Computed values

formula  case  theory  remark  sum of the lowest formation energy and the long-range migration barrier, charge +1 [eV]
H interstitial in 1:1:4 (In:Ga:Zn) amorphous In-Ga-Zn oxide  Δμ = 0 relative to ½H₂, EF = CBM, sample 1 with 156 atoms  DD-PBE0  a learned potential made the glass; the activation energy is too high, to judge by measurements  0.62
H interstitial in 3:1:2 (In:Al:Zn) amorphous In-Al-Zn oxide  sample-averaged, Fermi level at the conduction band minimum (n-type limit), ½H₂ reference  HISS  a learned potential made the glass; the activation energy is too high, to judge by measurements on In-Ga-Zn oxides  0.63